{"compound": "ZrAgSi2", "space_group": "P4/nmm", "method": "LDA", "density of states within about 0.2 eV of the Fermi level [states/eV per atom]": 0.448}
{"compound": "monoclinic FeI4Li", "space_group": "#10", "method": "LDA", "density of states within about 0.2 eV of the Fermi level [states/eV per atom]": 0.945, "spin polarisation near the Fermi level [%]": -29.25, "largest spin moment on one atom [μB]": 3.282}
{"compound": "hexagonal Al3AuGe2In3", "space_group": "#189", "system": "ε_biax = +2.4% in the (10-10) plane", "method": "HSE06", "density of states within about 0.2 eV of the Fermi level [states/eV per atom]": 0.341, "mean in-plane stress, positive in tension [GPa]": 2.511}
{"compound": "rhombohedral Au2Ga2LuMg2", "space_group": "#166", "system": "in the unit cell of Mg2ScAu2Ga2", "method": "PBEsol", "density of states within about 0.2 eV of the Fermi level [states/eV per atom]": 0.319}
{"compound": "Co2RhNi2Al5", "space_group": "P4mm", "method": "WC", "remark": "doubtful", "density of states within about 0.2 eV of the Fermi level [states/eV per atom]": 0.468, "spin polarisation near the Fermi level [%]": 8.08, "largest spin moment on one atom [μB]": 0.462}
{"compound": "hexagonal Cu3V", "space_group": "#194", "method": "WC", "remark": "not the ground state", "density of states within about 0.2 eV of the Fermi level [states/eV per atom]": 0.893, "spin polarisation near the Fermi level [%]": 9.92, "largest spin moment on one atom [μB]": 1.322}
{"compound": "tetragonal Hf2PdSi2", "space_group": "#127", "method": "revTPSS", "density of states within about 0.2 eV of the Fermi level [states/eV per atom]": 0.345}
{"compound": "cubic CoFe7", "space_group": "#225", "method": "HSE06", "density of states within about 0.2 eV of the Fermi level [states/eV per atom]": 0.645, "spin polarisation near the Fermi level [%]": -63.54, "largest spin moment on one atom [μB]": 3.177}
{"compound": "orthorhombic Ge4NiOsY2", "space_group": "#38", "method": "vdW-DF2", "density of states within about 0.2 eV of the Fermi level [states/eV per atom]": 0.612}
{"compound": "orthorhombic ruthenium carbide (RuC)", "space_group": "#71", "method": "LDA", "density of states within about 0.2 eV of the Fermi level [states/eV per atom]": 0.503, "mean Fermi velocity [10⁵ m/s]": 4.298}
{"compound": "orthorhombic Nb3W", "space_group": "#71", "method": "MN15-L", "density of states within about 0.2 eV of the Fermi level [states/eV per atom]": 0.999, "mean Fermi velocity [10⁵ m/s]": 4.937}
{"compound": "monoclinic PtSeTa2Te5", "space_group": "#8", "method": "r2SCAN", "density of states within about 0.2 eV of the Fermi level [states/eV per atom]": 0.212}
{"compound": "orthorhombic CoFe3Mn2", "space_group": "#65", "method": "PBEsol", "density of states within about 0.2 eV of the Fermi level [states/eV per atom]": 1.516, "spin polarisation near the Fermi level [%]": 2.43, "largest spin moment on one atom [μB]": 1.046}
{"compound": "orthorhombic Cu2Se3", "space_group": "#63", "method": "mBEEF", "density of states within about 0.2 eV of the Fermi level [states/eV per atom]": 0.479}
{"compound": "tetragonal ordered InP0.5Sb0.5", "space_group": "#115", "system": "pressurized to 1.5 GPa", "method": "vdW-DF3-opt2", "remark": "doubtful", "density of states within about 0.2 eV of the Fermi level [states/eV per atom]": 0.401}
{"compound": "tetragonal W4Zr5", "space_group": "#139", "system": "in the unit cell of Nb5W4", "method": "PBEsol", "density of states within about 0.2 eV of the Fermi level [states/eV per atom]": 1.249}